Calculated properties

[PBEsol] Sr-doped tetragonal (P42/nmc) HfO2 with Sr on 3.12% of cation sites and compensating vacancies on 1.56% of O sites, epitaxially strained to the (111) plane of the polar phase at +2% biaxial strain, in its own lowest-energy orientation, single Hf31SrO63 SQS (remark: not checked against measurements; the tetragonal cell is distorted, and is tetragonal only on average): ⟨ε∞⟩ = 5.05
[LDA on r2SCAN+rVV10 geometries] W_Nb at the 180° (11-20) DW in R3c-LiNbO3, Y wall, defect charge +1, fractional position (0, 0, 0) in the non-polar parent's rhombohedral cell, areal density one defect per 82 Å² (remark: not checked against measurements; uncorrected for its images' field, which can attract the wall): energy barrier for the DW to step through the point defect, easy direction of motion = 0.196 eV, Eb (wall step through the defect, harder direction) = 0.196 eV, overall barrier to wall passage through the defect, lower-barrier direction = 0.199 eV, Ea for domain-wall motion past the defect (overall, hard direction) = 0.199 eV
[r2SCAN] polar orthorhombic (Pca21) HfO2 with Y on 6.25% of the cation sites and Ta on 6.25% of the cation sites, stress-free, one quasi-random Hf28Y2Ta2O64 cell, single domain, axis 1 the long one and 3 along the polarization as counted from fluorite (remark: not checked against measurements): stiffness matrix element C44 = 94 GPa, stiffness matrix element C55 = 89 GPa, stiffness matrix element C66 = 131 GPa
[B2GP-PLYP-D3(BJ)//ωB97X-D3(BJ)] the gas-phase dissociative electron attachment e⁻ + RuI2 → RuI + I⁻ (remark: not checked against measurements): 0 K thermochemical threshold energy = -0.19 eV
[B2GP-PLYP-D3(BJ)//ωB97X-D3(BJ)] the gas-phase dissociative electron attachment e⁻ + BeBr2 → BeBr + Br⁻ (remark: not checked against measurements): 0 K thermochemical threshold energy = 1.49 eV
[HSE06 on r2SCAN geometries] amorphous multicomponent oxide with In, Ga and Zn cations in a mole ratio of 1:1:4, O atom (bonded to 1 In and 3 Zn at 1.99 to 2.18 Å), sample 4, generated by quenching, no defect introduced (remark: such values missed their lab check; a learned potential made the glass): ¹⁷O quadrupolar coupling constant C_Q = -2.22 MHz
[optB88-vdW//r2SCAN+rVV10] β-Si3N4(0001) with surface group densities of 6.0 nm⁻² (OH) and 6.0 nm⁻² (NH), RuO4 adsorbed, 1.50 nm² supercell (remark: not checked against measurements; the slab has a lower form): non-dissociative adsorption energy (negative if bound) = -0.47 eV
[HSE06 on r2SCAN geometries] amorphous In-Ga oxide (In:Ga = 3:1), In atom (bonded to 5 O; 3.45 Å from the defect) (the higher in coupling of 2 such) at an O vacancy holding one H (charge -1; as H on metal; the missing O was bonded to 2 In and 1 Ga; nearest metals In at 2.0 Å, In at 2.0 Å, In at 3.4 Å, In at 3.4 Å and In at 3.5 Å) (remark: such values missed their lab check, which had only other elements; a learned potential made the glass; metals trap two of the electrons, and in HSE06 such forms are almost never as stable as charge +1): ¹¹⁵In NQCC (C_Q) = 292 MHz
[DD-r2SCAN] zircon (ZrSiO4), La at the Zr position (LaZr), minimum-energy configuration at every charge state (remark: not checked against measurements): V_rel (q = +1, EF = VBM) = 19.2 Å³, relaxation volume for q = +1, EF at the CBM = 23.5 Å³
[PBE0-D3(BJ)//ωB97X-D3(BJ)] gaseous CHFCl2, name: dichlorofluoromethane (remark: not checked against measurements; not a one-electron transition, so may not be a spectrum's first strong band): vertical detachment energy of the anion (weakly bound fragments) = 3.84 eV
[PBEsol on rescaled r2SCAN geometries] Cu (Fm-3m), free-standing 0.88 nm thick (110) film, 7 atomic layers, 300 K, current along [1-10] (remark: not checked against measurements): ballistic-limit G/W (chemical potential shift Δμ = -0.2 eV) = 13.6 G₀/nm, ballistic-limit G/W (chemical potential shift Δμ = -0.1 eV) = 13.0 G₀/nm, ballistic-limit G/W (chemical potential shift Δμ = +0.1 eV) = 13.9 G₀/nm, ballistic-limit G/W (chemical potential shift Δμ = +0.2 eV) = 14.0 G₀/nm
[r2SCAN with semicore states] amorphous In-Ga-Zn oxide (In:Ga:Zn = 3:1:1), In atom (bonded to 5 O at 2.02 to 2.30 Å), defect-free, quenched sample 3 (remark: such values missed their lab check, which had only other elements; a learned potential made the glass; the sign means little, as η is near 1): ¹¹⁵In NQCC (C_Q) = 382 MHz
[r2SCAN] amorphous multicomponent oxide with In, Ga and Zn cations in a mole ratio of 2:1:2, O atom (bonded to 3 In at 2.03 to 2.36 Å), sample 4, generated by quenching, no defect introduced (remark: such values missed their lab check; a learned potential made the glass): ¹⁷O quadrupolar coupling constant C_Q = 5.00 MHz, EFG asymmetry parameter η = 0.49
[RPBE//rev-vdW-DF2] surface reaction Ir(C2H5)F5_ads → IrF5_ads + C2H5_ads over Ir(111) (remark: only an estimate, as no saddle converged): Ea from the adsorbed reactant = 1.90 eV
[RPBE at r2SCAN's lattice] monoclinic HfO2 (P21/c), C on O's site next to Si on Hf's site, charge +4, at a 3-fold site of O, C1 symmetry, local vibrational mode: the 3rd highest of 3 (remark: its lab check passed, but had no case like this; may lie within the host's longitudinal optical band): mode frequency (harmonic) = 841 cm⁻¹
[PW6B95-D3(BJ)//ωB97X-D3(BJ) (ωB97X-V for some structures)] Ni(PF3)3 + N2O → NiO(PF3)3 + N2 (O transfer, gas phase) (remark: the same calculation in ωB97M-V missed its lab check on transition metals' reaction enthalpies; a species has a lower, rearranged form; a species is a high-lying triplet, not what would really form): H(products) − H(reactants) at 298 K = -23.8 kJ/mol